Simulation summary

Crystal & Symmetry & Case & Method & Computed minimum vertical band gap [eV] & measured \\
\hline
hexagonal WO3 & No. 191 & - & GW (G₀W₀@PBEsol) & 2.152 & WO3 (P21/c): smallest direct gap 3.5 eV (direct optical gap, photoelectrochemical) \\
C7H8Cl2O4 & C2 & at 2 GPa & HSE06+D3 & 5.268 & - \\
CdBeSeTe & No. 160 & - & DFT-HSE06 & 1.282 & - \\
C12H28NiP2Se4 & No. 14 & P = 3 GPa & r2SCAN+rVV10 & 1.343 & - \\